Calculated properties

[optB88-vdW on rev-vdW-DF2 geometries] clean W(110), ordered monolayer of the thiol C11H25NS (R-SH → RS* + ½ H2, R = 11-aminoundecyl), molecular coverage 3.54 nm⁻², 1 per periodic cell (remark: not checked against measurements; noisy by about 0.05 eV): work function of the uncoated surface = 5.06 eV
[DFT (PBEsol)] Bi3 cluster adsorbed on monolayer MoSe₂, before reaction with the surface (remark: the same calculation in r2SCAN+rVV10 missed its lab check): energy of the heaped or upright form less the flat-lying form = 1.26 eV
[rev-vdW-DF2] clean Ru(0001), band of the rock of CH3 bonded to C (4 modes per cell) at the reacting site after the step ZnEt* → Zn* + Et* (earlier: ZnEt2 dissociates at its bond to Et), cell area 1.0 nm² (remark: not checked against measurements; the product may have lower forms): infrared intensity (per cell, field normal to the surface) = 0.4 km/mol
[ωB97M-V//r2SCAN+rVV10] MgO bulk phase (Fm-3m), etch reaction MgO(s) + 2 HCl(g) + 2 PEt3(g) → MgCl2(PEt3)2(g) + H2O(g) (remark: only r2SCAN+rVV10 has a lab check's verdict): overall reaction energy per atom removed = -0.80 eV
[r2SCAN meta-GGA] substitutional F at the O site in low-density amorphous InGaZnO₄ (ρ = 5.24 g/cm³), fluorine incorporated as fluoride, binding gallium at 1.92 Å and two zinc atoms at 2.13 and 2.21 Å, defect charge +1 (remark: a learned potential made the glass): highest harmonic wavenumber of the defect's atoms, with the host held = 408 cm-1, Bader charge of that F = -0.79 e
[PBEsol ΔSCF on r2SCAN+rVV10 geometries] hydroxylated monoclinic HfO2(-111), with 2.3 terminal OH, 2.3 bridging OH and 2.3 H2O per nm², Ru atom (bonded to 4 O, and to 2 O of the surface) of intact adsorbed RuO4, coverage 0.76 per nm² (remark: its lab check passed, but had no case like this; its calibration, in a metal, may not carry over; a bond of the surface opens; less sure, as electrons probably drifted into a level that the hole pulls down; functionals disagree widely; less sure for a transition metal in a compound): core-level Ru 3d5/2 binding energy (from the vacuum level of the adsorbate-free surface, calibrated to one measured line) = 291.34 eV
[transition-state theory with Eckart tunneling on ωB97M-V//ωB97X-D3(BJ)] gas-phase oxidative addition CuCp + H2O → CuHCp(OH) (remark: this method missed its lab check on rates; may be far slower at low pressure): log10 of the rate constant in cm³ molecule⁻¹ s⁻¹ (100 °C, high-pressure limit) = -26.3, log10 of the rate constant in cm³ molecule⁻¹ s⁻¹ (200 °C, high-pressure limit) = -23.3, log10 of the rate constant in cm³ molecule⁻¹ s⁻¹ (300 °C, high-pressure limit) = -21.4, log10 of the rate constant in cm³ molecule⁻¹ s⁻¹ (400 °C, high-pressure limit) = -19.9
[r2SCAN on r2SCAN+rVV10 geometries] (101) surface of α-cristobalite SiO₂ with a single-silanol density of 4.9 nm⁻², Si atom (in C3H9ClSbSeSi; bonded to 3 C and Se) of the adsorbed product of the step O-SbCl2* + Se(SiMe3)2 → O-SbCl(Se(SiMe3))* + SiMe3Cl (earlier: SbCl3 binds at O-H and loses Cl as HCl), adsorbed at an areal density of 0.61/nm² (remark: the product may have lower forms): Bader charge of Si (ground state) = 2.67 e